Computed values

Calculations on L21 TiNi2Sn (pressure: 6 GPa) with DFT-PBEsol yield an elastic modulus C44 of 91.41 GPa and a VRH Poisson's ratio of 0.389.